- CaCu2GeTe4 [I-42m]: DFT-HSE06 formation energy -0.5 eV/atom
- MnAg3 [P4/nmm]: DFT-r2SCAN formation energy 0.0 eV/atom
- θ-Al2O3 [C2/m]: DFT-HSE06 formation energy -3.1 eV/atom; vs experimental value: Al2O3 (phase not stated): formation enthalpy = -3.474 eV/atom (298.15 K)
- Zr2NbSe [P4/nmm]: DFT-r2SCAN formation energy -0.7 eV/atom
- KCaCdAlS4 [Pc]: DFT-r2SCAN formation energy -1.5 eV/atom
- Cu(SCN)2 [P-1]: r2SCAN+rVV10 formation energy 0.2 eV/atom
- Zn2GeS2 [Imm2]: DFT-r2SCAN formation energy -0.7 eV/atom
- SbAsTe2S [P3m1]: r2SCAN+rVV10 formation energy -0.1 eV/atom